{"compound": "dissociation of Mo(C₆H₆)(NH₃)* into Mo(NH₃)* and C₆H₆* on Mo/N-terminated β-Mo₂N(001)", "method": "harmonic transition-state theory on RPBE//rev-vdW-DF2", "log10 of the reverse rate coefficient in s⁻¹ per surface site at 300 °C, for unit coverages of the reacting species": 2.3}
{"compound": "adsorbed OH on Ni/Si-terminated NiSi(111)", "method": "r²SCAN+rVV10//rev-vdW-DF2", "remark": "the same calculation in rev-vdW-DF2 missed its lab check", "ΔE_form (ref. H₂O(g) and H₂(g)) [eV]": -1.57}